First-principles data

* cubic Ba2MgH6(111) surface [#225], 9.2 Å film: HSE06 theoretical smallest valence-to-conduction band gap at the same k-point 3.821 eV